When HfN₄Nb₃ (R-3m, No. 166) is calculated with PET-MAD-S 1.6 (machine-learned potential), the Hill-averaged shear modulus GH is 89.70 GPa, the Hill-averaged Young's modulus is 239.9 GPa, the elastic stiffness c11 is 365.1 GPa, the elastic stiffness c12 is 153.9 GPa, the elastic stiffness c13 is 216.6 GPa and the elastic stiffness c33 is 311.7 GPa. We ran GGA-PBE on As₂Sn₃ (Pn-3m, No. 224) (at 1.5 GPa) (remark: doubtful: the k-mesh, or the interpolation on it, may be too coarse) and found that its near-Fermi-level density of states (DOS, window half-width ≈ 0.2 eV) is 0.293 states/eV per atom. When MgSnO2 (Imma) (at 8 GPa) is calculated with PET-MAD-S 1.6+D3(BJ) (machine-learned potential), the mean atomic volume is 13.9 Å³/atom. We ran HSE06@PBE on MgO₆Sn₅ (P4mm, No. 99) and found that its calculated Eg^dir is 2.012 eV. When C₂MnV (Amm2, No. 38) is calculated with r²SCAN (remark: doubtful: it includes the strain energy of another functional's geometry), the ΔHf is 0.29 eV per atom. When SiH (P-3m1) (-2% biaxial strain in the (0001) plane) is calculated with DFT-LDA, the hole conductivity effective mass (directional harmonic mean) is 0.285 m_0, the total energy per atom referenced to zero strain is 6.202 meV atom⁻¹ and the avg. in-plane stress (+ = tension) is -3.134 GPa. We ran HSE06@PBE on cubic CdS (F-43m, No. 216) and found that its calculated Eg is 1.99 eV. Measurements on CdS (F-43m) find a band gap of 2.42 eV (sphalerite, 298 K). When Li₃Zn (Fm-3m, No. 225) is calculated with DFT-LDA, the density is 2.412 g/cc, the mean distance to the closest neighbouring atom is 2.681 Å, the unit-cell parameter a is 6.192 Å and the average nearest-neighbor distance at the 8-coordinate Zn site is 2.681 Å.